Relaxed structures from a DFT study of Cr on Ge's site in GeO2 (P42/mnm)

They can include metastable forms and reference structures, such as a clean host or a free molecule. Learned potentials proposed many of the starting structures, and made any amorphous part.

A periodic cell (CrGe47O96, charge +1, net moment 1 μB), relaxed in r2SCAN:
144
Lattice="0 8.8232 8.6103 8.8232 0 -8.6103 0 8.8232 -8.6103" pbc="T T T"
O 7.486 7.47 -14.354
Ge 8.814 8.832 -14.338
O 7.976 5.273 -12.918
Ge 6.616 6.619 -12.914
O 5.27 7.97 -12.916
O 7.969 9.677 -12.909
Ge 8.822 4.411 -11.477
O 7.473 7.473 -11.479
Ge 4.412 8.824 -11.482
O 5.761 10.173 -11.479
O 7.473 11.885 -11.479
Ge 8.822 13.235 -11.482
Ge 6.617 11.029 -10.05
O 7.963 5.265 -10.042
Ge 6.617 6.616 -10.044
O 5.258 7.963 -10.04
O 3.55 9.67 -10.04
O 7.966 9.68 -10.042
O 5.267 12.379 -10.042
O 7.976 14.096 -10.04
O 7.47 3.06 -8.608
O 5.748 5.765 -8.604
O 3.052 7.464 -8.592
O 7.467 7.472 -8.609
Ge 4.433 8.845 -8.608
Ge 8.822 8.824 -8.607
O 1.352 10.16 -8.604
O 5.765 10.178 -8.61
O 3.059 11.88 -8.609
O 7.468 11.881 -8.61
Ge 4.411 13.235 -8.607
Ge 8.801 13.213 -8.608
O 5.766 14.587 -8.609
O 7.486 16.294 -8.604
O 7.977 0.846 -7.174
Ge 6.617 2.206 -7.174
O 5.257 3.566 -7.174
O 3.533 5.29 -7.174
O 7.963 5.265 -7.174
Cr 2.205 6.618 -7.174
Ge 6.621 6.616 -7.174
O 0.877 7.945 -7.174
O 5.263 7.968 -7.174
O 3.555 9.676 -7.174
O 7.965 9.681 -7.174
Ge 2.204 11.033 -7.174
Ge 6.617 11.029 -7.174
O 5.269 12.377 -7.174
O 7.97 14.091 -7.174
Ge 6.613 15.443 -7.174
O 1.358 5.771 -5.756
O 3.052 7.465 -5.756
O 5.763 1.353 -5.74
O 3.058 3.075 -5.743
O 7.47 3.06 -5.74
Ge 4.419 4.404 -5.728
O 5.748 5.765 -5.743
O 7.467 7.472 -5.739
Ge 4.433 8.845 -5.74
Ge 8.822 8.824 -5.74
O 1.352 10.16 -5.743
O 5.765 10.178 -5.738
O 3.059 11.88 -5.739
O 7.468 11.881 -5.738
Ge 4.411 13.235 -5.74
Ge 8.801 13.213 -5.74
O 5.766 14.587 -5.739
O 3.557 0.859 -4.306
Ge 2.207 2.206 -4.304
Ge 6.617 2.206 -4.304
O 0.86 3.565 -4.308
O 5.264 3.558 -4.299
O 3.548 5.275 -4.311
O 7.963 5.265 -4.306
Ge 2.205 6.618 -4.279
Ge 6.617 6.616 -4.304
O 0.862 7.961 -4.311
O 5.258 7.963 -4.308
O 3.55 9.67 -4.308
O 7.966 9.68 -4.306
Ge 2.203 11.03 -4.304
Ge 6.617 11.029 -4.298
O 0.853 12.376 -4.306
O 5.267 12.379 -4.306
O 3.555 14.091 -4.306
O 3.06 3.063 -2.869
Ge 4.41 4.413 -2.862
O 1.349 5.762 -2.861
O 5.76 5.763 -2.869
O 3.061 7.474 -2.861
O 7.473 7.473 -2.869
Ge 0 8.823 -2.862
Ge 4.412 8.824 -2.866
O 1.35 10.173 -2.869
O 5.761 10.173 -2.869
O 3.06 11.886 -2.869
O 7.473 11.885 -2.869
Ge 4.41 13.236 -2.876
O 1.349 14.585 -2.876
O 5.76 14.586 -2.869
O 3.061 16.297 -2.876
Ge 2.205 15.441 -1.459
Ge 2.203 2.206 -1.434
O 0.853 3.553 -1.432
O 3.555 5.268 -1.431
Ge 2.205 6.618 -1.423
Ge 6.616 6.619 -1.434
O 0.855 7.968 -1.431
O 5.27 7.97 -1.432
O 3.557 9.683 -1.432
O 7.969 9.677 -1.439
Ge 2.207 11.029 -1.434
Ge 6.617 11.029 -1.434
O 0.86 12.388 -1.429
O 5.264 12.382 -1.439
O 3.548 14.098 -1.427
O 0.862 16.784 -1.427
Ge -0.001 4.412 0.002
O 1.349 5.762 0.004
O 3.061 7.474 0.004
Ge 4.411 8.824 0.002
Ge 8.814 8.832 -0.009
O 1.351 10.179 0.001
O 5.763 10.176 0.003
O 3.058 11.898 0.006
Ge 4.419 13.227 -0.009
O 1.358 14.594 0.018
O 0.852 3.552 1.436
O 3.557 5.266 1.436
Ge 2.205 6.618 1.436
O 0.853 7.97 1.436
O 5.271 7.971 1.436
O 3.558 9.683 1.436
Ge 2.207 11.025 1.436
O 0.855 12.383 1.436
Ge -0.001 4.412 2.871
O 1.349 5.762 2.869
O 3.061 7.474 2.869
Ge 4.411 8.824 2.871
O 1.351 10.179 2.872
Ge 2.205 6.618 4.296
O 0.855 7.968 4.304
Ge 0 8.823 5.735
O 1.35 10.173 5.742

A periodic cell (CrGe47O96, net moment 2 μB), relaxed in r2SCAN:
144
Lattice="0 8.8232 8.6103 8.8232 0 -8.6103 0 8.8232 -8.6103" pbc="T T T"
O 7.478 7.47 -14.352
Ge 8.821 8.825 -14.346
Ge 6.618 6.616 -12.914
O 5.269 7.969 -12.917
O 7.967 9.68 -12.914
O 7.474 7.472 -11.48
Ge 4.411 8.824 -11.482
O 5.762 10.174 -11.481
O 7.472 11.884 -11.481
O 7.965 5.266 -10.042
Ge 6.616 6.619 -10.045
O 5.272 7.971 -10.049
O 3.559 9.684 -10.049
O 7.967 9.679 -10.044
Ge 6.617 11.029 -10.045
O 5.267 12.379 -10.044
O 7.962 14.087 -10.049
O 7.472 3.061 -8.609
O 5.756 5.765 -8.608
O 3.067 7.479 -8.632
O 7.472 7.472 -8.61
Ge 4.41 8.822 -8.612
O 1.353 10.168 -8.608
O 5.762 10.174 -8.61
O 7.473 11.885 -8.61
O 7.478 16.294 -8.608
O 7.969 0.854 -7.175
Ge 6.617 2.206 -7.175
O 5.265 3.558 -7.175
O 3.549 5.274 -7.175
O 7.965 5.267 -7.175
Cr 2.205 6.618 -7.175
Ge 6.616 6.62 -7.175
O 0.861 7.962 -7.175
O 5.266 7.968 -7.175
O 3.556 9.678 -7.175
O 7.967 9.679 -7.175
Ge 2.208 11.028 -7.175
Ge 6.617 11.029 -7.175
O 5.267 12.38 -7.175
O 7.969 14.091 -7.175
Ge 6.618 15.438 -7.175
O 5.762 1.351 -5.74
O 3.058 3.067 -5.741
O 7.472 3.061 -5.74
Ge 4.413 4.41 -5.736
O 1.344 5.756 -5.717
O 5.756 5.765 -5.741
O 3.067 7.479 -5.717
O 7.472 7.472 -5.74
Ge 4.41 8.822 -5.737
O 1.353 10.168 -5.741
O 5.762 10.174 -5.74
O 3.06 11.884 -5.74
O 7.473 11.885 -5.739
Ge 4.412 13.235 -5.74
O 5.763 14.586 -5.74
O 3.557 0.858 -4.307
Ge 2.204 2.207 -4.304
Ge 6.617 2.206 -4.304
O 5.267 3.556 -4.304
O 3.557 5.266 -4.303
O 7.965 5.266 -4.307
Ge 2.205 6.618 -4.3
Ge 6.616 6.619 -4.304
O 0.854 7.969 -4.303
O 5.272 7.971 -4.301
O 3.559 9.684 -4.301
O 7.967 9.679 -4.305
Ge 2.207 11.028 -4.304
Ge 6.617 11.029 -4.305
O 0.854 12.377 -4.307
O 5.267 12.379 -4.305
O 3.556 14.09 -4.307
O 7.962 14.087 -4.301
O 3.06 3.063 -2.87
Ge 0 4.412 -2.867
Ge 4.411 4.412 -2.868
O 1.35 5.762 -2.863
O 5.76 5.763 -2.87
O 3.061 7.473 -2.863
O 7.474 7.472 -2.869
Ge 0 8.823 -2.868
Ge 4.411 8.824 -2.867
O 1.351 10.173 -2.87
O 5.762 10.174 -2.868
O 3.06 11.886 -2.869
O 7.472 11.884 -2.868
Ge 0 13.235 -2.872
Ge 4.411 13.235 -2.871
O 1.35 14.585 -2.876
O 5.76 14.586 -2.869
O 3.061 16.297 -2.876
Ge 2.207 2.205 -1.435
O 0.854 3.554 -1.432
O 3.556 5.267 -1.432
Ge 2.205 6.618 -1.432
Ge 6.618 6.616 -1.435
O 0.855 7.968 -1.432
O 5.269 7.969 -1.432
O 3.557 9.681 -1.432
O 7.967 9.68 -1.435
Ge 2.204 11.03 -1.435
Ge 6.617 11.029 -1.435
O 0.852 12.374 -1.438
O 5.267 12.379 -1.435
O 3.557 14.089 -1.436
Ge 2.205 15.441 -1.439
O 0.854 16.792 -1.436
O 3.06 3.061 0.001
Ge -0.001 4.411 0.002
Ge 4.412 4.412 0.001
O 1.35 5.762 0.002
O 5.763 5.763 0.001
O 3.061 7.473 0.002
Ge -0.001 8.824 0.001
Ge 4.412 8.824 0.002
Ge 8.821 8.825 -0.003
O 1.351 10.175 0.001
O 5.762 10.174 0.001
O 3.058 11.89 0.002
Ge 0.001 13.236 -0.002
Ge 4.413 13.233 -0.003
O 1.344 14.579 -0.022
O 0.855 3.554 1.436
O 3.556 5.267 1.436
Ge 2.205 6.618 1.436
O 0.855 7.968 1.436
O 5.269 7.968 1.436
O 3.556 9.681 1.436
Ge 2.203 11.03 1.436
O 0.855 12.381 1.436
Ge -0.001 4.411 2.87
O 1.35 5.762 2.869
O 3.061 7.473 2.869
Ge -0.001 8.824 2.87
Ge 4.412 8.824 2.87
O 1.351 10.175 2.871
Ge 0.001 13.236 2.874
Ge 2.205 6.618 4.303
O 0.855 7.968 4.304
O 0.852 12.374 4.31
Ge 0 8.823 5.739
O 1.351 10.173 5.741

A periodic cell (CrGe47O96, charge -1, net moment 3 μB), relaxed in r2SCAN:
144
Lattice="0 8.8232 8.6103 8.8232 0 -8.6103 0 8.8232 -8.6103" pbc="T T T"
O 7.474 7.476 -14.348
O 7.966 5.266 -12.914
Ge 6.621 6.611 -12.914
O 5.268 7.969 -12.914
O 7.966 9.68 -12.914
Ge 8.803 4.393 -11.471
O 7.474 7.476 -11.48
Ge 4.409 8.822 -11.48
O 5.762 10.174 -11.481
O 7.472 11.885 -11.481
O 7.979 5.287 -10.032
Ge 6.621 6.618 -10.043
O 5.268 7.969 -10.046
O 3.556 9.681 -10.046
O 7.968 9.678 -10.045
Ge 6.617 11.029 -10.043
O 5.265 12.381 -10.045
O 7.965 14.09 -10.046
O 7.472 3.061 -8.6
Ge 8.822 4.411 -8.607
O 5.763 5.76 -8.61
O 3.059 7.472 -8.611
O 7.47 7.475 -8.608
Ge 4.412 8.824 -8.611
O 5.761 10.174 -8.619
O 3.063 11.883 -8.608
O 7.472 11.885 -8.619
Ge 4.411 13.235 -8.604
Ge 8.822 13.234 -8.611
O 5.763 14.583 -8.608
O 7.968 0.855 -7.173
Ge 6.617 2.206 -7.175
O 5.265 3.557 -7.173
O 3.556 5.267 -7.177
O 7.965 5.267 -7.172
Ge 2.205 6.618 -7.17
Ge 6.613 6.618 -7.175
O 5.254 7.948 -7.186
O 0.854 7.969 -7.177
O 3.536 9.667 -7.186
O 7.975 9.671 -7.178
Ge 2.205 11.025 -7.175
Ge 6.617 11.029 -7.166
O 5.258 12.388 -7.178
O 7.979 14.11 -7.186
Ge 6.621 15.441 -7.175
O 5.741 10.154 -5.803
O 7.492 11.905 -5.803
O 5.762 1.351 -5.738
O 3.064 3.064 -5.738
O 7.472 3.061 -5.738
Ge 4.411 4.412 -5.74
O 1.347 5.76 -5.738
O 5.76 5.759 -5.738
O 3.063 7.475 -5.738
O 7.472 7.464 -5.743
Ge 0 8.823 -5.74
Ge 4.43 8.843 -5.747
O 1.347 10.172 -5.738
O 3.051 11.884 -5.743
Ge 4.41 13.236 -5.731
Ge 8.803 13.216 -5.747
O 5.762 14.595 -5.743
O 3.556 0.858 -4.304
Ge 2.198 2.211 -4.304
Ge 6.617 2.206 -4.304
O 0.854 3.555 -4.304
O 5.267 3.555 -4.304
O 3.557 5.266 -4.304
O 7.965 5.267 -4.304
Ge 2.205 6.618 -4.304
Ge 6.612 6.625 -4.304
O 0.854 7.969 -4.304
O 5.267 7.969 -4.304
O 8.003 9.643 -4.304
O 3.556 9.68 -4.304
Ge 2.212 11.025 -4.304
Cr 6.617 11.029 -4.304
O 0.854 12.378 -4.304
O 5.23 12.416 -4.304
O 3.535 14.111 -4.304
O 3.064 3.064 -2.87
Ge 4.411 4.412 -2.868
O 1.347 5.76 -2.87
O 5.76 5.759 -2.87
O 3.063 7.475 -2.87
O 7.472 7.464 -2.865
Ge 0 8.823 -2.868
Ge 4.43 8.843 -2.861
O 1.347 10.172 -2.87
O 3.051 11.884 -2.865
Ge 0.001 13.237 -2.87
Ge 4.41 13.236 -2.877
O 1.347 14.583 -2.864
O 5.762 14.595 -2.865
O 3.063 16.299 -2.864
O 5.741 10.154 -2.805
O 7.492 11.905 -2.805
Ge 2.205 2.21 -1.433
O 0.875 3.569 -1.422
O 3.556 5.267 -1.431
Ge 2.205 6.618 -1.438
Ge 6.613 6.618 -1.433
O 5.254 7.948 -1.422
O 0.854 7.969 -1.431
O 3.536 9.667 -1.422
O 7.975 9.671 -1.43
Ge 2.205 11.025 -1.433
Ge 6.617 11.029 -1.442
O 0.854 12.378 -1.435
O 5.258 12.388 -1.43
O 3.552 14.094 -1.437
Ge 2.205 15.441 -1.433
O 0.858 16.788 -1.437
O 1.347 1.353 0
O 1.351 5.764 0.003
O 3.059 7.472 0.003
O 7.47 7.475 0
Ge -0.001 8.824 0.006
Ge 4.412 8.824 0.003
O 1.348 10.176 0.003
O 5.761 10.174 0.011
O 3.063 11.883 0
Ge 4.411 13.235 -0.004
O 1.351 14.587 -0.001
O 0.854 3.555 1.438
O 3.552 5.271 1.439
Ge 2.205 6.618 1.436
O 0.858 7.965 1.439
O 5.268 7.969 1.438
O 3.556 9.681 1.438
Ge 2.205 11.033 1.435
O 0.874 12.392 1.424
Ge 0.001 4.414 2.872
O 1.347 5.76 2.867
O 3.063 7.476 2.867
Ge 0 8.823 2.879
Ge 4.409 8.822 2.872
O 1.359 10.174 2.868
Ge 2.205 6.618 4.306
O 0.875 7.948 4.306
Ge 0 8.823 5.734
O 1.359 10.174 5.745
Ge -0.001 8.824 8.606
